Na$_2$O$_4$SiZn(010) (space group #7) / r2SCAN meta-GGA (remark: on (010), C next to Zn, H to O and Zn) / r2SCAN CH$_4$(g) dissociative chemisorption barrier: 1.14 eV / r2SCAN CH$_4$* dissociation barrier: 1.31 eV / E$_{TS}$ for CH$_4$ dissociation in r2SCAN: 1.14 eV